First-principles data

## Fe3Al8 in C2/c
r²SCAN results
maximum spin moment within an atomic sphere: 1.18 μ_B

## orthorhombic CrCoO4 in Cmcm, #63
r2SCAN+U results
maximum spin moment within an atomic sphere: 2.58 μ_B
altermagnetic stabilisation energy, min E_other − min EAM: -1.3 meV per magnetic atom

## tetragonal Ni5MnS in P4/mmm, #123
r²SCAN results
maximum spin moment within an atomic sphere: 3.78 μ_B

## monoclinic Pu2CeCs3S6 in C2/m, #12
r2SCAN+rVV10 results
maximum spin moment within an atomic sphere: 4.75 μ_B